First-principles data

At the r2SCAN level, Cl substituting for P in TaCo2P2 (P-3m1) (1 in 12) shows a density of states within about 0.4 eV of the Fermi energy of 0.569 states/eV per atom.
At the PBEsol level, a Sn-for-Bi substitution (SnBi) in PtPb3Bi (P42/mnm) (1 in 8) shows a density of states within about 0.4 eV of the Fermi energy of 0.414 states/eV per atom.
According to r2SCAN, Cr2Ir (Fd-3m) has a density of states within about 0.4 eV of the Fermi energy of 0.733 states/eV per atom.
At the r2SCAN+rVV10 level, an O-for-N substitution (ON) (next to 3 Sc and 3 Ti) in Sc3Ti5N8 (R-3m) (12.5% O) shows a density of states within about 0.4 eV of the Fermi energy of 0.373 states/eV per atom.
At the HSE06 level, a neutral Sc-on-Hf antisite (site 1 of 2) in Sc3InHf2N6 (Pm) (24-atom cell) shows a density of states within about 0.4 eV of the Fermi energy of 0.136 states/eV per atom.
At the PBEsol level, a neutral B interstitial in Mg2AuIn (P4/mmm) (32-atom cell) shows a density of states within about 0.4 eV of the Fermi energy of 0.341 states/eV per atom.
At the SCAN level, a neutral Mg-on-Al antisite (MgAl) in Mg3RhAl3Si2 (P31m) (54-atom cell) shows a density of states within about 0.4 eV of the Fermi energy of 0.314 states/eV per atom.
At the MS1 level, a neutral native Al interstitial (Al_{i}) in AgAl5 (P3m1) (48-atom cell) shows a density of states within about 0.4 eV of the Fermi energy of 0.365 states/eV per atom.
According to MS-PBEl, an Au-for-Sn substitution (AuSn) in NiAs-type SnCu (1 in 16) has a density of states within about 0.4 eV of the Fermi energy of 0.315 states/eV per atom.
According to HISS, a neutral vacant Mo site (VMo) (site 1 of 3) in Zr2TiMo3N6 (P312) (36-atom cell) has a density of states within about 0.4 eV of the Fermi energy of 0.216 states/eV per atom.
According to HSE06, TiCu2 (Fd-3m) has a density of states within about 0.4 eV of the Fermi energy of 0.430 states/eV per atom, a spin polarisation near the Fermi level of -2.12 % and a max. atomic spin moment m_s of 1.733 μB.
At the N12 level, Y4Au2MgGa (C2/m) shows a density of states within about 0.4 eV of the Fermi energy of 0.916 states/eV per atom.